First-principles data

Calculations on N on O's site with added H near the interface of amorphous Al2O3 on ZnO(11-20) (2.3 Å into the ZnO from interface 1) with HISS (remark: one site in one model; shallow levels aren't counted; the passivant doesn't stay bonded at the defect; a more oxidized form may be more stable) yield a stable charge state at the VBM of ZnO of 4 e and a lowest-energy charge state with the Fermi level at the ZnO CBM of 0.00 e.